Calculated properties

tetragonal Mg2ZnO3 (magnesium zinc oxide) (space group I4/mmm, No. 139), (001) biaxial strain, ε_∥ = +0.75% | HSE06@PBE | calculated largest gap near E_F: 4.321 eV | calculated gap between the highest occupied and lowest unoccupied levels: 4.321 eV
SnPt2S2Te4, sheet | GGA-PBEsol | E_vac − E_CBM: 4.26 eV
cubic VNiP (vanadium nickel phosphide) (space group F-43m, No. 216), (110)-oriented surface, 9.5 Å thick layer | GGA-PBE | vacuum work function: 4.12 eV
orthorhombic LiCr3O8 (lithium chromium oxide) (space group Pnnm, No. 58), neutral O vacancy (site 1 of 3), 48-atom host supercell | HSE (remark: not the ground state) | calculated gap between the highest occupied and lowest unoccupied levels: 1.897 eV | net spin magnetisation per cell: 14 Bohr magnetons | largest atomic spin magnetic moment: 2.386 Bohr magnetons